Computed values

1. PrPt4B [P6/mmm], (10-11) surface, ending in half a plane of Pr over B: r²SCAN isotropic part of the surface stress tensor (positive for tension) 1.0 N/m
2. O₁₂RuY₆ [R3̄], (213̄4) slab, terminated by 2 O, with Y₂O beneath: r²SCAN isotropic part of the surface stress tensor (positive for tension) 0.4 N/m
3. NbPd₂ [Immm], (001) slab, Pd-terminated, with Nb beneath: r²SCAN isotropic part of the surface stress tensor (positive for tension) 2.3 N/m
4. SrGa₂ (strontium digallide) [P6/mmm], (101̄1) slab, Ga-terminated, with Sr beneath: r²SCAN isotropic part of the surface stress tensor (positive for tension) 0.3 N/m
5. MnP-type ZrTe [Pnma], (100) surface, ending in Te over Zr: r²SCAN isotropic part of the surface stress tensor (positive for tension) 0.2 N/m
6. C4H14Br4N2Pb [P-1], (-111) surface, ending in Br over HBr, 4 H, H2Br, H, C, HBr, N and C2NH3: r²SCAN+rVV10 isotropic part of the surface stress tensor (positive for tension) 0.0 N/m
7. Ba₂SbSe₅Te [Cmc2₁], (010) slab, Se-terminated, with Te and Se beneath: r²SCAN+rVV10 isotropic part of the surface stress tensor (positive for tension) -0.1 N/m
8. CuSe₂O₅ (copper(II) diselenite) [C2/c], (100) slab, Se-terminated, with 2 O beneath: r²SCAN+rVV10 isotropic part of the surface stress tensor (positive for tension) -0.1 N/m
9. Heusler Co₂GeZn, (110) slab, Co2GeZn-terminated, with Co2GeZn beneath: r²SCAN isotropic part of the surface stress tensor (positive for tension) 3.1 N/m
10. Cu (copper) [Fm3̄m], (110) slab, Cu-terminated, with Cu beneath: r²SCAN isotropic part of the surface stress tensor (positive for tension) 1.8 N/m
11. GeMg₃N [Pm3̄m], (111) slab, terminated by a half layer of N, with Mg₃Ge beneath: r²SCAN isotropic part of the surface stress tensor (positive for tension) -0.5 N/m
12. C4H14MnN8O6 [P-1], (010) surface, ending in O (out of HO) over H (out of HO) and H: r²SCAN+rVV10 isotropic part of the surface stress tensor (positive for tension) 0.4 N/m
13. YNiO₃ (yttrium nickelate) [Pnma], (121) slab, O-terminated, with 4 O and Y beneath: r²SCAN isotropic part of the surface stress tensor (positive for tension) 1.0 N/m
14. AuGeLa [P6₃mc], (101̄0) slab, terminated by Au (out of AuGe), with Ge (out of AuGe) and 2 La beneath: r²SCAN isotropic part of the surface stress tensor (positive for tension) 0.0 N/m
15. Fe₆Ga₆Y [Immm], (011) slab, terminated by a half layer of Fe, with 2 Ga beneath: r²SCAN isotropic part of the surface stress tensor (positive for tension) 1.1 N/m
16. Ba₃InPd₃ [Cmcm], (010) slab, terminated by 2 Ba, with Pd beneath: r²SCAN isotropic part of the surface stress tensor (positive for tension) 0.9 N/m